amorphous Al2O3, reaction Al-O + H2 → Al-H + H-O of one molecule with one Al-O bond, at one 1.72 Å bond picked for a low transition state, with the attacked Al bonded to 4 O, and the leaving O to 3 Al at angles of 127° and 148° to the bond by r2SCAN on r2SCAN+rVV10 geometries (remark: the same calculation in r2SCAN+rVV10 missed its lab check on reaction energies; a learned potential made the glass; other bonds change too; the search is unsure in glasses with a metal; the attacked bond doesn't fully break; includes a lasting rearrangement of the glass) → ΔE_rxn (vs. free molecule + empty glass, negative = favourable) 0.84 eV
the gas-phase reaction Al(CH3CH(CH2)CH3)2Cl → AlH(CH3CH(CH2)CH3)Cl + CH3C(CH2)CH3 by PBE0-D3(BJ) → ν‡ (magnitude of the imaginary frequency) 631 cm⁻¹, carbon-hydrogen distance in the activated complex (bond being broken) 1.731 Å, aluminum-carbon distance in the activated complex (bond being broken) 2.078 Å, d(Al–H) at the transition state for the incipient bond 1.661 Å
gas-phase dissociation Ni(OH)(acac) → Ni(OH) + acac, acac: acetylacetonato by r2SCAN-D4//ωB97X-D3(BJ) (remark: not checked against measurements) → bond cleavage energy at 0 K 4.40 eV
NaLi5Sn4 (R3m), r2SCAN structure by LAK + Boltzmann transport with a constant mean free path (remark: the same calculation in r2SCAN missed its lab check) → normal Hall coefficient at 295 K (low field along a, negative for n-type conduction) -12.6 ×10⁻¹⁰ m³/C, ordinary Hall coefficient R0 in the low-field limit (T = 295 K, H ∥ c, negative for electrons) -5.20 ×10⁻¹⁰ m³/C, ordinary RH at 295 K (low-field limit, directional average, negative if electron-like) -10.1 ×10⁻¹⁰ m³/C
α-cristobalite SiO2(101) with 4.9 single silanols per nm², band of the wag of CH2 bonded to C and N (mixed with the umbrella of CH3 bonded to C; 3 modes per cell) at the reacting site after the step O-H* + Hf(NEtMe)4 → O-Hf(NEtMe)3* + HNEtMe, 1.6 nm² cell by r2SCAN+rVV10 (remark: not checked against measurements; the product may have lower forms) → IR band intensity per simulation cell (electric field along the surface normal) 2.8 km/mol
pentatungsten trisilicide (I4/mcm), W interstitial (W_i), having pushed one Si off its site by r2SCAN → ΔV_rel, 192-site supercell 22.8 Å^3, nearest defect atom–Si distance 2.45 Å
the aqueous cleavage of the Si-Ge bond of Si(OSiH3)(GeH3)2-GeH3 (a cluster model of SiGe under its native oxide) by HF2⁻, 3 further explicit waters, etchant at 1 mol/L, associative path by r2SCAN-D4/SMD//B3LYP-D4 (remark: this method missed its lab check; no saddle was found, so a constrained structure stands in for it) → free energy of the second transition state (Si–Ge bond breaking) relative to the isolated reactants at 25 °C 62.1 kJ/mol
polar o-phase (Pca21) ZrO2 (011) film with 4 layers of metal ions and vacuum on both sides, polar axis c, bare, faces named by its polarization as cut by r2SCAN+rVV10 (remark: not checked against measurements; the film left that phase as it relaxed, and what it became depends on the search) → mean M–(μ_3-O) bond distance on the face with positive bound charge 2.15 Å, mean Bader charge of 3-coordinate oxygen at the positively polarised face -1.31 e
silicon, C-Ge pair (C_i–Ge_Si), charge -1, spin 1/2, about Cs symmetry, nucleus: Ge with 4 Si at 2.41 to 2.47 Å, part of the defect, 3.97 Å from the atom with the most spin by r2SCAN on HSE06 geometries (remark: the isotropic part lacks core polarization) → isotropic hyperfine coupling A_iso of the ⁷³Ge nucleus -0.24 MHz, anisotropic ⁷³Ge hyperfine coupling constant b (A∥ = a + 2b) 0.04 MHz
the reaction CH3NCH(O)O* → CH3NCHO* + O* on Cu(111) by optB88-vdW//rev-vdW-DF2 (remark: not checked against measurements) → reaction energy at infinite separation of the adsorbed species -1.18 eV
amorphous In-Ga-Zn oxide (In:Ga:Zn = 2:3:1), O atom (bonded to 1 In and 2 Ga; 2.37 Å from the defect) at an O vacancy (charge +2; the missing O was bonded to 1 In and 2 Ga; nearest metals In at 2.1 Å, Ga at 2.3 Å, Ga at 2.5 Å, Ga at 2.6 Å and Ga at 3.5 Å) by HSE06 on r2SCAN geometries (remark: such values missed their lab check; a learned potential made the glass) → NQCC C_Q for ¹⁷O 5.92 MHz
wurtzite AlN with 8.33% In on the cation sublattice, (0001) film at -3% biaxial strain, one quasi-random Al44In4N48 cell, single domain by PBEsol (remark: not checked against measurements) → piezoelectric constant e33 1.01 C/m2, piezoelectric constant e31 -0.79 C/m2, piezoelectric constant e15 -0.57 C/m2, thin-film piezoelectric stress constant e31,f (clamped) -1.06 C/m2
amorphous In-Ga-Zn oxide (In:Ga:Zn = 2:1:3), Ga atom (bonded to 4 O; to 5 O without the defect; 2.29 Å from the defect) at an O vacancy holding one H (charge +1; as H on metal; the missing O was bonded to 2 In, 1 Ga and 1 Zn; nearest metals In at 2.1 Å, In at 2.3 Å, Ga at 2.3 Å, Zn at 3.0 Å and Zn at 3.4 Å) by HSE06 on r2SCAN geometries (remark: such values missed their lab check; a learned potential made the glass) → quadrupole interaction constant C_Q of the ⁷¹Ga nucleus 25.3 MHz
gas-phase reaction Hf(CH3O)(MeCp)2(CH3) → Hf(CH3O)(MeCp)2 + CH3 by RPBE//PBE0-D3(BJ) (remark: not checked against measurements) → molar reaction enthalpy at 298 K 222.3 kJ/mol
wurtzite-type GaN with zinc substituted on 16.7% and zirconium on 16.7% of the cation sites, stress-free, one quasi-random Ga32Zn8Zr8N48 cell by PBEsol (remark: not checked against measurements) → electromechanical coupling coefficient k_t² 8.5 %
RuH2 adsorbate on Ru(0001) by rev-vdW-DF2 → adsorbate net charge from Bader charge analysis -0.35 e, adsorbate-induced work function change, one adsorbate per 1.02 nm² -0.27 eV, highest harmonic vibrational frequency of the adsorbate 1461 cm⁻¹
a-InGaZnO4 at a low density of 5.53 g/cm³, O atom (bonded to 2 In and 1 Zn at 1.97 to 2.07 Å), defect-free, quenched sample 6 by HSE06 on r2SCAN geometries (remark: such values missed their lab check; a learned potential made the glass) → NQCC C_Q for ¹⁷O 5.07 MHz
loss of one H atom from adsorbed CH2OH to the Co(0001) surface, leaving CHOH* and H* by harmonic transition-state theory on r2SCAN+rVV10//rev-vdW-DF2 (remark: the same calculation in rev-vdW-DF2 missed its lab check on barriers) → log10 k_fwd (s⁻¹) at 200 °C 8.3, log10 k_fwd (s⁻¹) at 300 °C 9.2, log10 k_fwd (s⁻¹) at 400 °C 9.8, log10 kb (s⁻¹ per site, unit coverages) at 300 °C 7.6
clean Mo(110) surface, reaction Mo(cht)(CO)3 → Mo(cht)(CO)2* + CO* (Mo(cht)(CO)3 = tricarbonyl(cycloheptatriene)molybdenum), 1.12 nm² cell by r2SCAN+rVV10 (remark: this method missed its lab check on barriers; a higher saddle may lie on the way; the adsorbed molecule has a nearly broken bond) → activation energy from the adsorbed state 0.34 eV
the aqueous cleavage of the Si-O bond of Si(OSiH3)2(NH2)-OSiH3 (a cluster model of silicon oxynitride) by HF, 3 further explicit waters, etchant at 1 mol/L, associative path by PBE0-D3(BJ)/SMD//B3LYP-D4 (remark: this method missed its lab check) → Gibbs energy of the third reaction intermediate (adduct) minus the summed Gibbs energies of the individual reactants at 25 °C 14.7 kJ/mol, Gibbs free energy of the fourth intermediate (adduct) relative to the separated reactants at 25 °C 15.2 kJ/mol, ΔG of the product complex vs. separated reactants (25 °C) -21.1 kJ/mol
amorphous mixed oxide of indium, gallium and zinc in the atomic proportions 5:1:3, O atom (bonded to 3 In and 2 Zn at 2.10 to 2.49 Å), defect-free, quenched sample 2 by r2SCAN with semicore states (remark: such values missed their lab check; a learned potential made the glass) → NQCC C_Q for ¹⁷O 1.31 MHz
fluorinated bixbyite Y2O3(111), with 3.1 bridging F per nm², surface O atom (bonded to 4 Y; 1.8 Å below the surface's top heavy atom; one of 12 alike) by HSE06 ΔSCF on r2SCAN+rVV10 geometries (remark: its lab check passed, but had no case like this) → O 1s core ionization energy (vacuum-level reference, calibrated using one measured peak) 533.80 eV, O 1s BE shift from the substrate signal -0.12 eV
dissociation of an isolated SiH2ClBr molecule into SiH2Cl and Br⁻ upon capture of a free electron by PBE0-D3(BJ)//ωB97X-D3(BJ) (remark: not checked against measurements) → thermochemical threshold Eth(0 K) 0.65 eV
interstitial P at the Σ7 (321)[-111] symmetric tilt grain boundary in bcc W, one P atom per 0.38 nm² of boundary, pulled along its normal at 0 K with the lateral lattice held, 60-site bicrystal 5.5 Å across at its narrowest with boundaries 13 Å apart by r2SCAN (remark: not checked against measurements; usually a few % past an instability) → ideal tensile strength (maximum normal stress) 30.5 GPa